Simulation summary

crystal; space group; method; remark; formation enthalpy [eV atom⁻¹]; lab value
SnPbSeTe; C2; WC; -; -0.42; -
NiPd₂Cu₃P₆; R3̄; PET-OMat-S (machine-learned potential); -; -0.12; -
Sc₂Sn; P6₃/mmc; r2SCAN; -; -0.62; -
cubic Li₃Bi; -; PBEsol; -; -0.57; formation enthalpy -55.5 kcal/mol, or -0.602 eV/atom (298 K)
TiNb₅N₆; R32; PBEsol; -; -1.38; -
RbInSbH; P3m1; SevenNet-0+D3(BJ) (machine-learned potential); -; -0.29; -
LiVN₂; I4̄2d; PET-MAD-S 1.6 (machine-learned potential); -; -1.02; -
LaNiN; P4₂/mmc; optB88-vdW; doubtful: it includes the strain energy of another functional's geometry; -1.02; -